Computed values

double perovskite Ba2InTaO6 / DD-r2SCANH with spin-orbit coupling / excess of the least direct gap over the band gap by DD-r2SCANH 0.00 eV
LiMgGeSi2N5 (P2_1) / DD-r2SCANH with spin-orbit coupling / excess of the least direct gap over the band gap by DD-r2SCANH 0.26 eV
3R-WSe2 (R3m) / DD-r2SCANH with spin-orbit coupling / excess of the least direct gap over the band gap by DD-r2SCANH 0.34 eV
CaCd2P2 (P-3m1) / DD-r2SCANH with spin-orbit coupling / excess of the least direct gap over the band gap by DD-r2SCANH 0.00 eV